Calculated properties

Task: estimate the HSE result for orthorhombic SrB5C2N2H3 [Cmc21, #36].
Answer: calculated smallest direct band-gap energy Eg,dir 2.52 eV, calculated E_gap with SO coupling 2.46 eV, volumetric mass density 2.67 g/cc and energy relative to competing phases 71 meV atom⁻¹

Task: estimate the r2SCAN+U result for rhombohedral Fe3 Mg2 O8 Rh1 [R-3m, #166].
Answer: rigidity modulus 66 GPa and tensile modulus 176 GPa

Task: estimate the r²SCAN result for Sm(CN2)Cl [P21/m].
Answer: volumetric mass density 5.04 g/cc and energy relative to competing phases -24 meV atom⁻¹

Q: What does r²SCAN give for ErScNi [P-62m]?
A: The formation energy from the elements is -0.32 eV atom⁻¹.

Q: What does r²SCAN give for monoclinic Ac5 Ru1 S4 [C2/m, #12]?
A: The net spin moment is 0.00 μB per atom.

Q: What does HSEsol give for monoclinic Cu2 O15 Si7 [P21, #4]?
A: The atomic volume is 12.7 Å3/atom.

Q: What does r²SCAN give for tetragonal H4 S2 Ta5 [I4/mmm, #139]?
A: The volumetric mass density is 12.57 g/cc, the cohesive energy Ec is 5.36 eV atom⁻¹ and the DOS(EF) is 0.413 per eV per atom.

Q: What does HSE give for orthorhombic Gd2 Li1 N8 Na1 Si4 [Pca21, #29]?
A: The calculated VBM–CBM gap is 4.56 eV.

Task: estimate the r²SCAN result for monoclinic Ba12 O19 V4 [C2/m, #12].
Answer: calculated VBM–CBM gap 0.00 eV

Task: estimate the r²SCAN result for orthorhombic Ge1 Ru1 Sm2 [Amm2, #38].
Answer: volumetric mass density 8.47 g/cc, energy relative to competing phases 50 meV atom⁻¹ and DOS(EF) 0.39 per eV per atom

Q: What does r2SCAN+rVV10, against HSE06's band edges give for H at an interstitial site in tetragonal Al1 In1 Sb2 [I-42d, #122]?
A: The donor ionisation energy (EC − ED) is 0.80 eV, the energy of the defect's acceptor level (E_VBM = 0) is 0.53 eV, the ionization energy of the deepest defect level, measured from the nearer band edge is 0.53 eV and the E_f(H_i⁺, EF = E_VBM) is 1.39 eV.

Task: estimate the r²SCAN result for the (110) face of tetragonal Al1 Fe3 Rh2 [P4/mmm, #123].
Answer: γ_surf 2.32 J/m²

Q: What does r2SCAN+rVV10 give for InBrF2 [P3221]?
A: The net spin moment is 0.00 μB per atom.

Q: What does r²SCAN give for trigonal Ba1 Nb2 O6 [P-3, #147]?
A: The rigidity modulus is 37 GPa and the tensile modulus is 97 GPa.

Q: What does HSE give for tetragonal F3 H4 N1 Zn1 [P-4m2, #115]?
A: The calculated VBM–CBM gap is 6.08 eV.

Task: estimate the r2SCAN+rVV10 result for Cs6Pb5GaBr18 [P-1].
Answer: bulk elastic modulus 19 GPa

Task: estimate the r2SCAN+rVV10 result for tetragonal Ge1 Li2 Te4 Zn1 [I-42m, #121].
Answer: net spin moment 0.00 μB per atom

Q: What does a fit to the RPA's screening (on r2SCAN's bands) give for tetragonal As4 Ga2 Si1 Zn1 [I-42m, #121]?
A: The screening parameter μ is 1.21 Å⁻¹.

Q: What does r²SCAN give for trigonal B7 Hf1 Pt1 Ti3 [P-3m1, #164]?
A: The bulk elastic modulus is 241 GPa.

Task: estimate the r²SCAN result for the (100) face of monoclinic Al4 Ba6 Lu2 O15 [P2/c, #13] (remark: perhaps lowered by a distortion).
Answer: γ_surf 1.04 J/m²

Task: estimate the r²SCAN result for monoclinic H2 O3 Zr1 [P21/c, #14].
Answer: rigidity modulus 53 GPa and tensile modulus 131 GPa

Task: estimate the r²SCAN result for orthorhombic B9 Cr2 Mn7 Si2 [Cmcm, #63].
Answer: volumetric mass density 6.05 g/cc, energy relative to competing phases 45 meV atom⁻¹, cohesive energy Ec 5.11 eV atom⁻¹ and DOS(EF) 0.32 per eV per atom

Task: estimate the HSE result for cubic At1 Cu1 [F-43m, #216].
Answer: calculated smallest direct band-gap energy Eg,dir 1.35 eV

Task: estimate the r²SCAN result for tetragonal Ag1 Cu1 Ir2 Y4 [P4/mmm, #123].
Answer: net spin moment 0.00 μB per atom